Computed values

DFT-r2SCAN run on LaMgCu [P-62m] finished: absorption of a small sphere in water (400 to 700 nm) = 24 μm²/μm³, absorption of a small sphere in water (700 to 1350 nm) = 4.7 μm²/μm³
DFT-r2SCAN run on Mg₂SbN [P6₃/mmc] finished: absorption of a small sphere in water (400 to 700 nm) = 22 μm²/μm³, absorption of a small sphere in water (700 to 1350 nm) = 4.0 μm²/μm³
DFT-r2SCAN run on ZnNi₂Co [Cmmm] finished: absorption of a small sphere in water (400 to 700 nm) = 17 μm²/μm³, absorption of a small sphere in water (700 to 1350 nm) = 4.1 μm²/μm³
DFT-r2SCAN run on Rh₃YSiB [P6̄m2] finished: absorption of a small sphere in water (400 to 700 nm) = 21 μm²/μm³, absorption of a small sphere in water (700 to 1350 nm) = 3.7 μm²/μm³